First-principles data

| Crystal | Space group | Case | Functional | Remark | Volume [A^3/atom] |
|---|---|---|---|---|---|
| Hf3Ge2 | P4/mbm | - | CHGNet 0.3.0 (machine-learned potential) | - | 19.0 |
| ordered Hf0.25Ti0.75O2 | Cm | - | GFN1-xTB (tight binding) | doubtful | 11.2 |
| tetragonal SnP | - | ε_biax = -1% in the (001) plane | WC | - | 21.6 |
| PtZnGe2 | P-3m1 | - | LDA | - | 17.2 |